First-principles data

Task: estimate the DFT-HSE06 result for lithium bismuthide (Li$_3$Bi) (Pm-3n, #223).
Answer: calculated smallest direct gap 0.76 eV

Task: estimate the DFT-r2SCAN result for Be$_4$In$_3$Al$_5$S$_{16}$ (Pm, #6).
Answer: calculated band gap E$_g$ 2.28 eV

Task: estimate the DFT-PBE result for HfTaC2 (R-3m).
Answer: formation enthalpy -0.80 eV atom⁻¹

Q: What does DFT-PBE give for half-Heusler NbIrGe (F-43m, #216)?
A: The magnetic moment per atom is 0.00 μ_B/atom.

Q: What does r²SCAN+rVV10 give for monoclinic lutetium oxide?
A: The formation enthalpy is -3.89 eV atom⁻¹.
When Lu2O3 (Ia-3) is measured, the formation enthalpy is -1900 kJ/mol, or -3.9 eV/atom.

Task: estimate the DFT-PBE result for AcAg2BS4 (I-42m).
Answer: volume 20.4 A^3/atom

Q: What does DFT-r2SCAN give for GdMgPb (I4/mmm)?
A: The formation enthalpy is -0.55 eV atom⁻¹.

Task: estimate the r²SCAN+rVV10 result for CuTe$_2$Cl (P2$_1$, #4).
Answer: formation enthalpy -0.35 eV atom⁻¹